According to HSE06, monoclinic Y₂Sc₃PuS₆ [#12] has a calculated energy band gap of 0.00 eV. At the r2SCAN level, Ca2RhZn [Amm2] shows a bulk modulus K of 44 GPa.